{"formula": "Sb2STe2", "sg": "R3m", "case": "sheet, 2 layers", "xc": "HSE03", "computed band gap [eV]": 0.47}
{"formula": "beta-brass (CuZn)", "sg": "Pm-3m", "case": "(110) surface, 18.8 Å film", "xc": "PET-OMAD-S (machine-learned potential)", "surface energy [J/m2]": 1.34}
{"formula": "Bi2VAsO8", "sg": "C2, No. 5", "case": "neutral H in an interstitial position (H(i)), 24-atom supercell", "xc": "PBE", "computed widest gap near the Fermi level [eV]": 1.815, "computed gap between filled and empty levels [eV]": 0.301}
{"formula": "defect chalcopyrite ZnGa2S4", "sg": "I-4", "case": "Si substituting for Ga (site 1 of 2), 1 in 10", "xc": "PBEsol", "substitution energy [eV]": 1.94}
{"formula": "Ge3Si", "sg": "Cm", "case": "neutral Si-on-Ge antisite (site 8 of 9), 36-atom cell, Ge-rich", "xc": "PET-MAD-S 1.6 (machine-learned potential)", "formation energy [eV]": -0.01}
{"formula": "ordered Hf0.5Ti0.5AsBr", "sg": "Pm, No. 6", "xc": "PBE+D3(BJ)", "mean electron effective mass [m_e]": 1.12}
{"formula": "NaScSTe", "sg": "R3m, No. 160", "xc": "MS2", "hole mass (harmonic mean over directions) [m_e]": 0.371}
{"formula": "beta-Ge3N4", "sg": "P63/m", "case": "neutral N vacancy (site 1 of 2), 28-atom cell", "xc": "PBE", "computed widest gap near the Fermi level [eV]": 0.385, "computed gap between filled and empty levels [eV]": 0.000}